Task: estimate the HSE06 result for the (C_{i}–B_{Si}) defect complex in 4H-silicon carbide (P6_3mc, #186) (4H polytype, charge 0, spin 1/2, on the hexagonal site of Si, about Cs symmetry, nucleus: C with 1 C at 1.52 Å and 3 Si at 1.86 to 1.99 Å, 1.52 Å from the atom with the most spin).
Answer: ¹³C isotropic hyperfine parameter a_iso -21.3 MHz, b(¹³C) (where A∥ = a + 2b) 2.69 MHz, atomic spin population (Voronoi partitioning) 0.025 electrons, PAW-sphere s spin population of the atom -0.003 electrons and p-orbital spin population in the atom's PAW sphere -0.005 electrons

Task: estimate the HSE06 on r²SCAN geometries result for an interstitial Y solute atom in hydrogen-containing amorphous silicon nitride (SiN:H, 20% H) (charge +2, Fermi level at mid-gap, mean over cells' lowest sites) (remark: not checked against measurements; the glass is a bond-switching model; charge or spin leaves the guest in some cells).
Answer: solution energy with a gas-phase Y atom as reference -4.19 eV

Task: estimate the r²SCAN+rVV10 result for one Sn atom on suspended single-layer 1H-WS2 with two adjacent S2 double vacancies, each an empty column (where it lands).
Answer: q_Bader(Sn) 0.52 e, Sn magnetic moment (Hirshfeld) 0.00 μB, spin moment of the whole cell (N↑ − N↓) 0 μB and shortest tin–tungsten distance 2.86 Å

Task: estimate the transition-state theory on r²SCAN+rVV10 (no better than guessing on published processes) result for the initial uptake of tetrakis(dimethylamido)hafnium after the inhibitor (dimethylamino)trimethylsilane (100 Pa; a full layer wherever it stays) on bare W(110) versus 4H-SiC(0001), with one OH on each top Si atom (precursor at 10 Pa) (remark: this method missed its lab check on sticking probabilities; first steps on ideal surfaces, not a film's selectivity; this approach missed its lab check on selectivity; uptake on W(110) may be too high; uptake on hydroxylated SiC may be too high).
Answer: log10(rate on W(110) / rate on hydroxylated SiC) at 150 °C -11.6, log10(rate on W(110) / rate on hydroxylated SiC) at 250 °C -11.0 and log10(rate on W(110) / rate on hydroxylated SiC) at 350 °C -9.3